First-principles data

compound & space group & system & functional & remark & result \\
\hline
LiSr3TaO6 & R-3c & - & DD-RSH-CAM & - & calculated largest spacing between adjacent energy levels near the Fermi level 7.004 eV; calculated occupied-unoccupied gap 7.004 eV \\
Zr3Ti3Sn2Pb & P-62m, No. 189 & - & HSE03+SOC & - & calculated electronic band gap 0.0 eV \\
MnBiSe2Br(010) surface & Pnma, No. 62 & film thickness 8.0 Å & r2SCAN+rVV10 & not the ground state & maximum site-projected spin moment 4.522 μ_B \\
Ce5Si3 & I4/mcm & Ga substituting for Si (10-fold site), 1 in 12 & SevenNet-l3i5 (machine-learned potential) & - & substitutional energy 0.5 eV \\
BaSrIn & - & (110) film, about 14 Å thick & HISS & - & calculated electronic band gap 0.0 eV \\
HfRuGa & P-62m, No. 189 & - & AM05 & doubtful: it includes the strain energy of another functional's geometry & formation energy per atom -0.6 eV atom⁻¹ \\
Sc2IrAg & Fm-3m, No. 225 & - & HSE12s+SOC & - & electronic density of states near the Fermi level (within about 0.2 eV) 0.409 states/eV per atom; Fermi-surface average of vF 5.291 10⁵ m/s \\
In2AlF6 & C2/m, No. 12 & oxygen-for-fluorine substitution (O(F)) (2-fold site), dopant: O, 4.17% & DFT-PBEsol & - & electronic density of states near the Fermi level (within about 0.4 eV) 0.027 states/eV per atom \\